compound & symmetry & method & mean atomic volume [Å³ per atom] \\
\hline
Rh$_5$Al$_3$ intermetallic & Cmmm, #65 & MACE-MPA-0 (machine-learned potential) & 13.9 \\